When As_Se (site 2 of 3) in ordered BaSe1.5S0.5 (space group P1, No. 1) (1 in 18) is calculated with DD-PBE0, the computed widest gap in the density of states around EF is 1.362 eV, the computed energy separation between the highest filled and lowest empty states is 1.362 eV, the net μ_spin per cell is 1 μB and the largest local spin magnetic moment μ_spin is 0.295 μB.
We ran r2SCANh on P_Sb (site 3 of 4) in Bi2Sb4Se4Te5 (space group P1, No. 1) (1 in 8) and found that its computed widest gap in the density of states around EF is 0.618 eV and its computed energy separation between the highest filled and lowest empty states is 0.618 eV.
We ran HSE06 on Se_N in Al6C3N2 (space group R-3m, No. 166) (1 in 8) and found that its computed widest gap in the density of states around EF is 0.472 eV and its computed energy separation between the highest filled and lowest empty states is 0.000 eV.
We ran HSE06 on P_S (site 1 of 4) in Zn7S4Se3 (space group R3m, No. 160) (25% P) (remark: doubtful: the moment doesn't fit the electron count, so bands are partly filled on this k-mesh) and found that its computed widest gap in the density of states around EF is 1.240 eV, its computed energy separation between the highest filled and lowest empty states is 0.000 eV, its net μ_spin per cell is 0.556 μB and its largest local spin magnetic moment μ_spin is 0.319 μB.
We ran HSE06 on B_Ge in hafnium germanate (HfGeO4) (space group C2/c, No. 15) (1 in 4) and found that its computed widest gap in the density of states around EF is 4.796 eV, its computed energy separation between the highest filled and lowest empty states is 0.289 eV, its net μ_spin per cell is 1 μB and its largest local spin magnetic moment μ_spin is 0.218 μB.
We ran LDA on neutral S_Se in a sheet of Hf3S3Se2Te (36-atom cell) and found that its computed widest gap in the density of states around EF is 0.579 eV and its computed energy separation between the highest filled and lowest empty states is 0.579 eV.
We ran r²SCAN on MgZn6Se5Te2 (space group R3m, No. 160) and found that its computed widest gap in the density of states around EF is 0.799 eV and its computed energy separation between the highest filled and lowest empty states is 0.799 eV.
We ran HSE06 on S_As (6-fold site) in SrCaZnAs2 (space group Cmc2_1, No. 36) (1 in 12) and found that its computed widest gap in the density of states around EF is 1.256 eV and its computed energy separation between the highest filled and lowest empty states is 0.000 eV.
We ran DD-r2SCANH on Sc_Zn in chalcopyrite zinc silicon phosphide (space group I-42d, No. 122) (1 in 8) (remark: doubtful: the moment doesn't fit the electron count, so bands are partly filled on this k-mesh) and found that its computed widest gap in the density of states around EF is 1.494 eV, its computed energy separation between the highest filled and lowest empty states is 0.000 eV, its net μ_spin per cell is 0.749 μB and its largest local spin magnetic moment μ_spin is 0.289 μB. Experiment gives undoped ZnSiP2 (I-42d) a band gap of 2.14 eV (124 K, pseudodirect or indirect, weak, E perpendicular to c, possibly defect-related, absorption).
We ran HISS on SrGa2Se2Te2 (space group Cccm, No. 66) and found that its computed widest gap in the density of states around EF is 2.024 eV and its computed energy separation between the highest filled and lowest empty states is 2.024 eV.
We ran PBEsol on Se_Br (next to 3 Pb) in a sheet of CaPb2Br6 (1 in 18) and found that its computed widest gap in the density of states around EF is 2.474 eV and its computed energy separation between the highest filled and lowest empty states is 0.233 eV.
When neutral V_O (site 8 of 8) in ordered Mg0.125Zn0.875O (space group Cm, No. 8) (32-atom cell) is calculated with PBEsol, the computed widest gap in the density of states around EF is 1.382 eV and the computed energy separation between the highest filled and lowest empty states is 1.382 eV.
We ran r2SCAN+rVV10 on Ir_Pt in LiLaPtSn (space group F-43m, No. 216) (1 in 8) and found that its computed widest gap in the density of states around EF is 0.827 eV and its computed energy separation between the highest filled and lowest empty states is 0.000 eV.
We ran DD-r2SCANH on Nb_Ge in germanium disulfide (GeS2) (space group I-42d, No. 122) (1 in 10) (remark: doubtful) and found that its computed widest gap in the density of states around EF is 2.284 eV. In the lab, undoped GeS2 (phase not stated) shows a band gap of 3.4 eV.
We ran evGW0@PBEsol on CaPb2SnTe4 (space group P2/m, No. 10) and found that its computed widest gap in the density of states around EF is 0.760 eV and its computed energy separation between the highest filled and lowest empty states is 0.760 eV.
We ran r2SCAN50 on neutral V_Ba (next to 2 S, 3 Se and 1 Te) in Ba6SSe3Te2 (space group C2/m, No. 12) (36-atom cell) and found that its computed widest gap in the density of states around EF is 2.261 eV and its largest local spin magnetic moment μ_spin is 0.730 μB.
We ran HSE06+D3(BJ) on neutral Cd_Sn in CdSnZnO3 (space group P2_1/m, No. 11) (24-atom cell) and found that its computed widest gap in the density of states around EF is 1.602 eV and its computed energy separation between the highest filled and lowest empty states is 1.602 eV.
When Li35CoO36 (space group R-3m, No. 166) is calculated with HSE06, the computed widest gap in the density of states around EF is 2.376 eV, the computed energy separation between the highest filled and lowest empty states is 2.376 eV and the largest local spin magnetic moment μ_spin is 1.933 μB.
We ran revPBE0 on wurtzite zinc selenide and found that its computed widest gap in the density of states around EF is 3.036 eV and its computed energy separation between the highest filled and lowest empty states is 3.036 eV. As measured, it has a band gap of 2.8 eV (wurtzite, 300 K, direct).
When P_As (site 1 of 5) in ordered Ga0.6Al0.4As (space group Cm, No. 8) (1 in 15) is calculated with GW (G0W0 from PBE), the computed widest gap in the density of states around EF is 1.732 eV and the computed energy separation between the highest filled and lowest empty states is 1.732 eV. Measurements on Ga0.6Al0.4As (alloy, F-43m) find a band gap of 1.92 eV (film, 296 K, band-edge photoluminescence peak energy, composition by AES).
We ran SCAN0 on neutral Li_i in TlMnSbI6 (space group P312, No. 149) (27-atom cell) and found that its computed widest gap in the density of states around EF is 2.502 eV, its net μ_spin per cell is 16 μB and its largest local spin magnetic moment μ_spin is 4.586 μB.
When Si substituting for N (6-fold site) in CaTiN2 (space group Pmmn) (1 in 16) is calculated with HSE06 (remark: doubtful: a hybrid seldom loses a moment, so this one has probably kept a false state from its start), the computed widest gap in the density of states around EF is 0.370 eV, the computed energy separation between the highest filled and lowest empty states is 0.000 eV, the net μ_spin per cell is 0.000 μB and the largest local spin magnetic moment μ_spin is 0.001 μB.
We ran TM on Bi substituting for Al in rhombohedral LaAlO3 (space group R-3c) (1 in 8) and found that its computed widest gap in the density of states around EF is 2.960 eV and its computed energy separation between the highest filled and lowest empty states is 2.960 eV. Experiment gives undoped LaAlO3 (perovskite, R-3c) a band gap of 5.6 eV.
We ran LDA on a neutral Al-on-In antisite in ScInAlN3 (space group C2/c) (36-atom cell) and found that its computed widest gap in the density of states around EF is 1.817 eV and its computed energy separation between the highest filled and lowest empty states is 1.817 eV.